Calculated properties

With rigid-ion Morse (force field), we obtain for MgZn₂O₃ (space group Cm, monoclinic) (+1% (010) biaxial strain) an energy relative to the unstrained cell of 1.089 meV/atom and a mean in-plane stress, positive in tension of 1.525 GPa.
Calculations on HgS (space group P6₃mc, hexagonal) (+2.25% (0001) biaxial strain) with PET-MAD-S 1.6 (machine-learned potential) yield an energy relative to the unstrained cell of 6.849 meV/atom and a mean in-plane stress, positive in tension of 1.895 GPa.
With PET-OMAD-S (machine-learned potential), we obtain for MgZn₇O₈ (space group C2/m, monoclinic) (-1% (001) biaxial strain) an energy relative to the unstrained cell of 1.739 meV/atom and a mean in-plane stress, positive in tension of -2.909 GPa.
Calculations on Ti2Pt2SiGe (space group P-4m2) (-3.6% uniaxial strain along [100]) with GGA-PBEsol yield an energy relative to the unstrained cell of 12.71 meV/atom and a uniaxial stress, positive in tension of -6.372 GPa.